Task: estimate the r2SCAN+rVV10 result for a wurtzite Al0.67Sc0.33N(0001) thin-film capacitor with its top and bottom Pt(111) electrodes shorted together (8 cation planes thick, ordered alloy with zigzag chains of the rarer cation, fcc Pt strained to fit the film, abrupt single-domain model, polarized from bottom to top, with one added H atom in the layer of cation plane 3 from the bottom, one per 55 Å², neutral cell, planes counted from the interface that the polarization points away from) (remark: not checked against measurements).
Answer: band shift due to the defect at cation plane 1, relative to EF -0.23 eV, band shift due to the defect at cation plane 2, relative to EF -0.35 eV, band shift due to the defect at cation plane 3, relative to EF -0.74 eV, band shift due to the defect at cation plane 4, relative to EF -0.54 eV, band shift due to the defect at cation plane 5, relative to EF -0.45 eV and band shift due to the defect at cation plane 6, relative to EF -0.32 eV